DFT results

* trigonal Mg₃Se₂Te (P3m1, No. 156): HSEsol computed direct gap Eg,dir 2.369 eV